## ThPtGe [F-43m]
r²SCAN+rVV10 results
net spin moment: 0.00 μB/atom

## Mg<sub>6</sub>Zr<sub>2</sub>H [P3m1]
r2SCAN results
crystal density: 2.94 g/cm³
cohesive energy: 2.72 eV per atom
density of states at the Fermi level: 0.489 per eV per atom

## Li<sub>7</sub>AlTa<sub>2</sub>O<sub>10</sub> [C2]
G0W0 from r²SCAN results
lowest direct E<sub>g</sub>^QP (G0W0 from r2SCAN): 6.28 eV
E<sub>g</sub>,dir − E<sub>g</sub> (G0W0 on r2SCAN): 0.02 eV

## monoclinic LaBO<sub>3</sub>
r²SCAN+rVV10 results
enthalpy of formation: -3.37 eV per atom